DFT results

1. wurtzite AlN [P63mc], Ga on Al's site next to O on N's site, charge 0, spin 1/2, about Cs symmetry, nucleus: Al with 4 N at 1.89 to 1.90 Å, 5.34 Å from the atom with the most spin, mean of 2 alike: DD-PBE0 on HSE06 geometries (remark: this charge is never the stable one; the isotropic part lacks core polarization) isotropic hyperfine parameter a for ²⁷Al 7.37 MHz, ²⁷Al anisotropic hyperfine constant b (A∥ = a + 2b) 0.40 MHz